First-principles data

DFT-PBEsol gives Ga5BiAl2O12 (R3) a cell parameter a of 5.078 angstrom, a unit-cell edge length c of 27.22 angstrom, a calculated density of 6.585 g/cm^3 and an avg. NN distance r_NN of 1.936 angstrom.